- freestanding HfO2 membrane with (011) faces and 12 cation layers, derived from the centrosymmetric Pbcn polymorph, orientation given in the axes of a 4.9 × 5.7 × 5.2 Å cell, both faces clean: r2SCAN+rVV10 (remark: the same calculation in HSE06 missed its lab check; the k-mesh can miss a band edge) ionisation energy (from the bulk band edge, mean of both faces) 8.02 eV
- freestanding Hf0.5Zr0.5O2 membrane with (100) faces and 4 cation layers, derived from the centrosymmetric Pbcn polymorph, bare slab with cations ordered in alternating Hf and Zr planes, Miller indices for a 4.9 × 5.7 × 5.2 Å cell: HSE06 on r2SCAN+rVV10 geometries (remark: this method missed its lab check; the k-mesh can miss a band edge) ionisation energy (from the bulk band edge, mean of both faces) 8.72 eV
- unsupported 3-cation-layer ZrO2 (101) slab cleaved from the monoclinic P21/c phase, clean surface: one-shot HSE06 on r2SCAN+rVV10 orbitals and geometries (remark: this method missed its lab check; it may have no barrier to the lower form; only metastable; the k-mesh can miss a band edge) ionisation energy (from the bulk band edge, mean of both faces) 8.32 eV